{"formula": "4H-SiC", "case": "La_C, 4H polytype, hexagonal C site, charge state -1, La relaxed off-center", "xc": "r2SCAN + T-matrix", "remark": "not checked against measurements; the defect's scattering is probably a little low; a charged defect's resonance can depend on the cell's size", "lowest resonance frequency of phonon scattering from scattering phase shifts, sharp and broad resonances alike [THz]": 3.4}